Simulation summary

Task: estimate the GGA-PBE result for Ga2 La1 Rh3 (P6/mmm).
Answer: spin polarisation of the current, negative for the minority spin 0.0 % and difference between the highest and the lowest plasma frequency 4.13 eV

Q: What does r²SCAN give for Pt1 Te1 (R-3m)?
A: The spin polarisation of the current, negative for the minority spin is 0.0 % and the mean plasma frequency within the layers is 6.40 eV.

Task: estimate the r²SCAN+rVV10 result for Ag1 Au7 Co1 Cu2 O2 (P3m1).
Answer: spin polarisation of the current, negative for the minority spin 0.0 %, root-mean-square Fermi velocity 10.24 10⁵ m/s, lowest plasma frequency of any direction 1.13 eV, resistivity times mean free path 13.1 10⁻¹⁶ Ω m², resistivity times mean free path, along the best axis 8.9 10⁻¹⁶ Ω m² and resistivity times mean free path, along the worst axis 239.8 10⁻¹⁶ Ω m²

Q: What does r²SCAN+rVV10 give for B3 Mo2 Nb1 Ni1 (Cmcm)?
A: The spin polarisation of the current, negative for the minority spin is 0.0 %, the root-mean-square Fermi velocity is 2.87 10⁵ m/s, the lowest plasma frequency of any direction is 2.13 eV, the resistivity times mean free path is 29.8 10⁻¹⁶ Ω m², the resistivity times mean free path, along the best axis is 26.5 10⁻¹⁶ Ω m² and the resistivity times mean free path, along the worst axis is 36.6 10⁻¹⁶ Ω m².

Task: estimate the r²SCAN+rVV10 result for As1 Te2 Th1 (Cmcm).
Answer: spin polarisation of the current, negative for the minority spin 0.0 %, root-mean-square Fermi velocity 11.42 10⁵ m/s, lowest plasma frequency of any direction 1.42 eV, resistivity times mean free path 18.7 10⁻¹⁶ Ω m², resistivity times mean free path, along the best axis 13.1 10⁻¹⁶ Ω m² and resistivity times mean free path, along the worst axis 103.8 10⁻¹⁶ Ω m²

Task: estimate the GGA-PBEsol result for BaPd2Bi2 (P4/nmm).
Answer: spin polarisation of the current, negative for the minority spin 0.0 % and ratio of the middle to the lowest plasma frequency 2.5

Task: estimate the r²SCAN+rVV10 result for I1 Sr1 Te2 (Cmcm).
Answer: spin polarisation of the current, negative for the minority spin 0.0 %, root-mean-square Fermi velocity 16.24 10⁵ m/s, lowest plasma frequency of any direction 0.08 eV, resistivity times mean free path 22.1 10⁻¹⁶ Ω m², resistivity times mean free path, along the best axis 14.6 10⁻¹⁶ Ω m² and highest plasma frequency of any direction 7.39 eV

Task: estimate the r²SCAN+rVV10 result for La2SiCl2 (C2/m).
Answer: spin polarisation of the current, negative for the minority spin 0.0 %, root-mean-square Fermi velocity 3.48 10⁵ m/s, lowest plasma frequency of any direction 0.62 eV, resistivity times mean free path 51.1 10⁻¹⁶ Ω m², resistivity times mean free path, along the best axis 21.8 10⁻¹⁶ Ω m² and resistivity times mean free path, along the worst axis 204.6 10⁻¹⁶ Ω m²

Task: estimate the r²SCAN result for Y2Cu2In (P4/mbm).
Answer: spin polarisation of the current, negative for the minority spin 0.0 %

Task: estimate the r²SCAN+rVV10 result for H5 K2 Pt1 (P4/mmm).
Answer: spin polarisation of the current, negative for the minority spin 0.0 %, root-mean-square Fermi velocity 8.40 10⁵ m/s, lowest plasma frequency of any direction 1.42 eV, resistivity times mean free path 42.3 10⁻¹⁶ Ω m², resistivity times mean free path, along the best axis 19.9 10⁻¹⁶ Ω m² and resistivity times mean free path, along the worst axis 96.0 10⁻¹⁶ Ω m²

Task: estimate the r²SCAN+rVV10 result for Ni1 Ta1 Te5 (Cmcm).
Answer: spin polarisation of the current, negative for the minority spin 0.0 %, root-mean-square Fermi velocity 6.13 10⁵ m/s, lowest plasma frequency of any direction 1.36 eV, resistivity times mean free path 36.5 10⁻¹⁶ Ω m², resistivity times mean free path, along the best axis 20.9 10⁻¹⁶ Ω m² and resistivity times mean free path, along the worst axis 119.1 10⁻¹⁶ Ω m²

Task: estimate the r²SCAN+rVV10 result for Al1 Ga1 Ru1 (P4/mmm).
Answer: spin polarisation of the current, negative for the minority spin 0.0 %

Q: What does r²SCAN give for Li1 Ni2 Si1 (Fm-3m)?
A: The spin polarisation of the current, negative for the minority spin is 0.0 %, the lowest plasma frequency of any direction is 6.96 eV, the highest plasma frequency of any direction is 6.96 eV, the resistivity times mean free path is 6.3 10⁻¹⁶ Ω m², the resistivity times mean free path, along the best axis is 6.3 10⁻¹⁶ Ω m² and the resistivity times mean free path, along the worst axis is 6.3 10⁻¹⁶ Ω m².

Q: What does r²SCAN+rVV10 give for L10 TiGa (P4/mmm)?
A: The spin polarisation of the current, negative for the minority spin is 0.0 %, the root-mean-square Fermi velocity is 5.00 10⁵ m/s, the lowest plasma frequency of any direction is 4.48 eV, the resistivity times mean free path is 9.9 10⁻¹⁶ Ω m², the resistivity times mean free path, along the best axis is 8.9 10⁻¹⁶ Ω m² and the resistivity times mean free path, along the worst axis is 12.6 10⁻¹⁶ Ω m².

Task: estimate the r²SCAN result for Ni5 P4 Ta3 (Pm).
Answer: spin polarisation of the current, negative for the minority spin 0.0 %, lowest plasma frequency of any direction 2.23 eV, highest plasma frequency of any direction 2.56 eV, resistivity times mean free path 20.1 10⁻¹⁶ Ω m², resistivity times mean free path, along the best axis 17.3 10⁻¹⁶ Ω m² and resistivity times mean free path, along the worst axis 22.7 10⁻¹⁶ Ω m²

Q: What does r²SCAN+rVV10 give for alpha2-Au3Zn?
A: The spin polarisation of the current, negative for the minority spin is 0.0 %, the root-mean-square Fermi velocity is 8.34 10⁵ m/s, the lowest plasma frequency of any direction is 4.53 eV, the resistivity times mean free path is 19.6 10⁻¹⁶ Ω m², the resistivity times mean free path, along the best axis is 18.1 10⁻¹⁶ Ω m² and the resistivity times mean free path, along the worst axis is 22.7 10⁻¹⁶ Ω m².

Task: estimate the r²SCAN result for Al2 Ge1 Ni2 (P-3m1).
Answer: spin polarisation of the current, negative for the minority spin 0.0 %

Task: estimate the r²SCAN result for C1 Cl1 La2 (P6_3/mmc).
Answer: spin polarisation of the current, negative for the minority spin 0.0 %, lowest plasma frequency of any direction 0.90 eV, highest plasma frequency of any direction 4.01 eV, resistivity times mean free path 22.4 10⁻¹⁶ Ω m², resistivity times mean free path, along the best axis 15.4 10⁻¹⁶ Ω m² and resistivity times mean free path, along the worst axis 255.6 10⁻¹⁶ Ω m²

Q: What does r²SCAN give for Ti28Al16N17 (P3m1)?
A: The spin polarisation of the current, negative for the minority spin is 0.0 %, the lowest plasma frequency of any direction is 0.08 eV, the highest plasma frequency of any direction is 3.75 eV, the resistivity times mean free path is 20.8 10⁻¹⁶ Ω m², the resistivity times mean free path, along the best axis is 13.9 10⁻¹⁶ Ω m² and the root-mean-square Fermi velocity is 3.35 10⁵ m/s.

Task: estimate the GGA-PBEsol result for Ca3Hg4Po (R-3m).
Answer: spin polarisation of the current, negative for the minority spin 0.0 % and ratio of the middle to the lowest plasma frequency 4.5

Task: estimate the r²SCAN+rVV10 result for ZrSiTe (zirconium silicon telluride) (P4/nmm).
Answer: spin polarisation of the current, negative for the minority spin 0.0 %, root-mean-square Fermi velocity 7.03 10⁵ m/s, lowest plasma frequency of any direction 1.37 eV, resistivity times mean free path 31.2 10⁻¹⁶ Ω m², resistivity times mean free path, along the best axis 22.6 10⁻¹⁶ Ω m² and resistivity times mean free path, along the worst axis 128.2 10⁻¹⁶ Ω m²

Q: What does r²SCAN give for B2 C1 Ti2 (R-3m)?
A: The spin polarisation of the current, negative for the minority spin is 0.0 %.

Task: estimate the r²SCAN+rVV10 result for Li1 Na1 Te2 (Pmma).
Answer: spin polarisation of the current, negative for the minority spin 0.0 %, root-mean-square Fermi velocity 8.93 10⁵ m/s, lowest plasma frequency of any direction 1.46 eV, resistivity times mean free path 20.8 10⁻¹⁶ Ω m², resistivity times mean free path, along the best axis 8.4 10⁻¹⁶ Ω m² and resistivity times mean free path, along the worst axis 92.6 10⁻¹⁶ Ω m²

Q: What does r²SCAN+rVV10 give for ThC2 (thorium dicarbide) (C2)?
A: The spin polarisation of the current, negative for the minority spin is 0.0 %, the root-mean-square Fermi velocity is 6.21 10⁵ m/s, the lowest plasma frequency of any direction is 1.84 eV, the resistivity times mean free path is 14.8 10⁻¹⁶ Ω m², the resistivity times mean free path, along the best axis is 10.1 10⁻¹⁶ Ω m² and the resistivity times mean free path, along the worst axis is 77.5 10⁻¹⁶ Ω m².